DFT results

We ran DFT (PBEsol) on the (0 0 1) surface plane of calcium thiosilicate (Ca2SiS4) in Fddd, no. 70 (11.2 Å thick) and found that its surface formation energy is 0.41 J/m2.
We ran HSE06 hybrid DFT on the (100) surface of Ni2AuIn in I-4m2 (7.6 Å film) (remark: doubtful: it includes the strain energy of another functional's geometry) and found that its surface formation energy is 1.47 J/m2.
We ran r2SCAN+D3(BJ) on a neutral Ca monovacancy (8-fold site) in Ca3Cu2O4Br2 in I4/mmm, no. 139 (calculated in a cell of 33 atoms) and found that its density of states within about 0.4 eV of the Fermi energy is 0.192 states/eV per atom.
We ran r2SCAN+D3(BJ) on a neutral S-on-W antisite (next to 6 Se) in W3MoS2Se6 in Cm (24-atom cell) and found that its calculated widest DOS gap near the Fermi level E_F is 0.370 eV and its calculated occupied-unoccupied gap is 0.000 eV.
When the Cs2MoO2S2(0 0 1) surface in C2/c, no. 15 (4.4 Å thick) is calculated with r2SCAN meta-GGA, the ionization potential (IP) is 5.57 eV.
We ran BEEF-vdW on Hf substituting for Ti in Ti2IrRhCo2Al2 in P-4m2 (1 in 8) and found that its density of states within about 0.4 eV of the Fermi energy is 0.495 states/eV per atom, its spin polarisation in the vicinity of the Fermi level is 46.31 %, its total magnetic moment per cell is 7.928 μB and its highest spin magnetic moment among all atomic sites is 0.982 μB.
When the (110) surface of PdNi3B2 in Fmm2 (5.6 Å film) is calculated with HSE06 hybrid DFT, the work function φ is 4.92 eV.
When In3GaTe2Se2 in P3m1, no. 156 is calculated with HSE06+D3(BJ), the calculated widest DOS gap near the Fermi level E_F is 0.589 eV and the calculated occupied-unoccupied gap is 0.589 eV.
When the (10-10) surface of Sc2Co3Si in P63/mmc (4.3 Å film) is calculated with HSE06 hybrid DFT, the net spin moment is 0.80 μB per atom.
We ran r2SCAN meta-GGA on Zr substituting for Ti in Ruddlesden–Popper Sr3Ti2O7 in I4/mmm (1 in 8) and found that its ΔE_sub is -0.10 eV.
We ran DFT (PBEsol) on Cd on the Cu site in CsUCuS3 in Cmcm, no. 63 (doped with 25% cadmium) and found that its unit cell dimension a is 3.959 angstrom, its length of lattice vector b is 15.22 angstrom, its unit-cell edge length c is 10.23 angstrom, its average distance from the impurity site to the 4 nearest atoms is 2.503 angstrom and its change in cell volume per atom is 2.685 %.
When the (11-20) surface of W2C in P-31m (5.2 Å film) is calculated with MACE-MPA-0 (machine-learned potential), the surface formation energy is 3.78 J/m2.